{"compound": "amorphous SiOCN with 11% H (modelled as Si40O40N18C10H14)", "system": "one CO2 molecule", "method": "PBE0-D3(BJ) on r2SCAN+rVV10 geometries", "remark": "not checked against measurements; the glass is a bond-switching model; for the intact gas, which may also react with the glass", "E_sol (most stable site, vs. free gas, < 0 if bound, median of 5 cells) [eV]": -0.49}
{"compound": "OH-terminated a-Ta₂O₅ with 4.7 HF/nm² adsorbed (rearranged structure)", "system": "1.27 nm² cell", "method": "HSE06//r2SCAN+rVV10", "remark": "a rebuilt layer, which a real surface needn't reach; one patch of a glass that a learned potential made", "valence-band maximum (VBM) of the upper half-slab on the absolute vacuum scale [eV]": -8.66, "lowest unoccupied state in the upper half of the slab, referenced to the vacuum level [eV]": -3.73}
{"compound": "amorphous Si3N4 with 4.3 NH2 and 4.3 NH per nm², carrying the product of Mo(C6H6)2 → Mo(C6H6)* + C6H6", "system": "reaction Mo(C6H6)* + H2 → MoH(C6H6·H)*, 1.16 nm² cell", "method": "HSE06-D3(BJ)//r2SCAN+rVV10", "remark": "not checked against measurements; a lower path may exist; includes a rearrangement of the surface; its edge-sharing tetrahedra may be unusually reactive; one patch of a glass that a learned potential made; the adsorbed molecule has a nearly broken bond; the precursor's own reaction is doubtful; the slab has a lower form", "barrier height measured from the adsorbed state [eV]": 0.83}
{"compound": "hcp Ru(0001) / C2/m CuAl(010) junction", "system": "listed from the bottom up, matched at 11:1 surface cells, strained by up to 2.7%, each crystal's close-packed rows turned from the last one's by 5°", "method": "PBEsol + Landauer transport", "remark": "the same calculation in r2SCAN missed its lab check on sharp joins of pure metals; an idealized interface; a lower structure may exist", "RA product [fΩ m²]": 3.70, "average probability that an electron coming from the lower Ru is reflected [%]": 87.6, "R̄ for electrons incident from the upper CuAl [%]": 67.2, "Landauer conductance per unit area [×10¹⁵ S/m²]": 0.2092}